First-principles data

zincblende Si₀.₅Ge₀.₅, defect pair of a missing Si atom and substitutional Sn on the Ge site, chemically ordered alloy, defect charge -1, total spin 1/2, approximate point group Cs by r2SCAN on HSE06 geometries (remark: sensitive to the k-mesh) → total spin population on the Ge atoms 0.57 electrons, total spin population on the Si atoms 0.44 electrons, total spin population on the Sn atoms -0.01 electrons
alpha-quartz germania, defect pair of substitutional Y on the Ge site and substitutional N on the O site, Q = 0, S = 1, ~C1 by DD-PBE0 on HSE06 geometries → total spin population on the Ge atoms 0.01 electrons, total spin population on the N atoms 1.89 electrons, total spin population on the O atoms 0.11 electrons, total spin population on the Y atoms 0.00 electrons